Computed values

r2SCAN gives RhPdCaP₂ (I4̄m2) a D_calc of 6.452 g/cm3, an average nearest-neighbour interatomic distance of 2.456 Å, a lattice constant a of 4.061 Å, a length of lattice vector c of 9.718 Å and an average of the 4 shortest interatomic distances from the Rh site of 2.435 Å.

PBEsol predicts that Zn₃AuIr₂ (P4/mmm) has a D_calc of 15.42 g/cm3, an average nearest-neighbour interatomic distance of 2.600 Å, a lattice constant a of 3.080 Å, a length of lattice vector c of 8.826 Å and an average of the 12 shortest interatomic distances from the Ir site of 2.732 Å.

r2SCAN gives TiK₂TeO₆ (Fm3̄m) a D_calc of 4.870 g/cm3, an average nearest-neighbour interatomic distance of 2.101 Å, a lattice constant a of 7.813 Å and an average of the 6 shortest interatomic distances from the Ti site of 1.976 Å.

r2SCAN predicts that CoTi₂ (I4/mcm) has a D_calc of 5.817 g/cm3, an average nearest-neighbour interatomic distance of 2.515 Å, a lattice constant a of 5.842 Å, a length of lattice vector c of 5.174 Å and an average of the 15 shortest interatomic distances from the Ti site of 2.938 Å.